DFT results

Crystal & Symmetry & System & Functional & Remark & Total (electronic + ionic) dielectric constant & experimental value \\
\hline
AlGaO$_{6}$Si$_{2}$ & P31m & - & r2SCAN+D3(BJ)-ATM & - & 7 & - \\
zinc hexafluorozirconate & R-3 & -0.8% uniaxial strain along [0001] & DFT (PBEsol) & - & 7 & - \\
scandium(III) sulfide & R-3 & at 1 GPa & DFT (PBEsol) & - & 21 & - \\
BeCdGeOS$_{3}$ & P1 & -1% biaxial strain in the (010) plane & r2SCAN meta-GGA & - & 9 & - \\
CsRhSe$_{2}$ & R-3m & - & DFT (PBEsol) & doubtful & 16 & - \\
NaHClBr & Cm & +1.5% biaxial strain in the (100) plane, other dimensions held & r2SCAN meta-GGA & - & 7 & - \\
Ag$_{2}$Al$_{2}$SSe$_{2}$Te & C2 & - & r2SCAN meta-GGA & - & 9 & - \\
GaSbO3 & R3m & - & DFT (PBEsol) & - & 17 & - \\
Zn3SSeTe & Cm & - & r2SCAN meta-GGA & - & 10 & - \\
magnesium orthovanadate & Cmce & +3.6% uniaxial strain along [001], other dimensions held & r2SCAN meta-GGA & - & 10 & unstrained Mg3V2O8 (Cmce): static permittivity 9.4 (ceramic, microwave frequency) \\
S$_{3}$SeSr$_{5}$Te & Cm & - & DFT (PBEsol) & - & 13 & - \\
BeCd$_{3}$SeTe$_{3}$ & R3m & - & DFT (PBEsol) & doubtful & 11 & - \\
C$_{3}$MgN$_{6}$Zn$_{2}$ & C2/m & - & r2SCAN meta-GGA & - & 13 & - \\
BrF$_{2}$Rb & R-3m & -1.5% biaxial strain in the (0001) plane & r2SCAN meta-GGA & - & 5 & - \\
Cd$_{2}$GaLiTe$_{4}$ & I-42m & - & r2SCAN meta-GGA & - & 10 & - \\
Mg$_{2}$SeSiTe$_{3}$ & Cm & - & r2SCAN meta-GGA & - & 8 & - \\
LiNbO3-type zinc metastannate & - & +1.5% uniaxial strain along [1-100] & DFT (PBEsol) & doubtful & 17 & - \\
cesium hydride & R3m & - & r2SCAN meta-GGA & - & 8 & - \\
MgO$_{8}$P$_{2}$Sn & C2/m & -1% biaxial strain in the (100) plane & DFT (PBEsol) & - & 8 & - \\
Ac2NTeI & C2/m & - & r2SCAN meta-GGA & - & 14 & - \\
MgHfO3 & R-3 & - & r2SCAN meta-GGA & - & 14 & - \\
MgO$_{2}$S$_{6}$Zn$_{7}$ & P3m1 & - & DFT (PBEsol) & - & 10 & - \\
S$_{3}$SeTl$_{3}$V & R3m & - & DFT (PBEsol) & - & 23 & - \\
Cl$_{6}$InK$_{2}$Sc & R-3 & - & r2SCAN meta-GGA & - & 11 & - \\